Formula  Case  Functional  net atomic charge of Au from Bader analysis, defect charge state +1 [e]  net atomic charge of Au from Bader analysis, defect charge state 0 [e]  net atomic charge of Au from Bader analysis, defect charge state -1 [e]  net atomic charge of Au from Bader analysis, defect charge state -2 [e]
c-boron monoarsenide  gold replacing boron (Au_B)  r2SCAN meta-GGA  -0.38  -0.47  -0.52  -0.59